Computed values

[HSE06] cubic GaP, interstitial hydrogen atom paired with a nitrogen-on-phosphorus substitution, charge 0, spin 1/2, about C3v symmetry, nucleus: P with 4 Ga at 2.36 Å, 4.32 Å from the atom with the most spin, mean of 3 alike (remark: the isotropic part lacks core polarization): smallest-magnitude principal value of the ³¹P hyperfine tensor = -2.61 MHz, ³¹P principal hyperfine coupling constant (intermediate in magnitude) = -3.40 MHz, ³¹P A-tensor principal component of greatest magnitude = -4.15 MHz